Calculated properties

We ran r2SCAN on substitutional Mg at the Ni site of the Σ5 (310)[001] symmetric tilt grain boundary in CsCl-type NiAl (0.78 nm² per solute atom) (remark: not checked against measurements) and found that its min E_seg vs. substitutional solute in bulk NiAl (E_seg < 0: segregation favored) is -1.13 eV.